With r2SCAN ΔSCF on r2SCAN+rVV10 geometries, we obtain for a surface Ru atom (bonded to 9 Ru, and to N of the adsorbate; 1.1 Å below the adsorbate-free surface's top heavy atom) beside intact adsorbed HNMe2 on Ru(0001), with a quarter layer of O in hcp hollows (2×2) (coverage 0.99 per nm²) (remark: its lab check passed, but had no case like this) a Ru 3d5/2 binding energy (referenced to the Fermi level, calibrated to one measured line) of 279.67 eV, a binding energy offset of the ruthenium 3d5/2 photoemission peak from the substrate's own peak of -0.33 eV, a Ru 3d5/2 BE shift from the substrate line (initial-state part only) of -0.30 eV and a final-state contribution to the Ru 3d5/2 core-level shift relative to the substrate peak of -0.03 eV.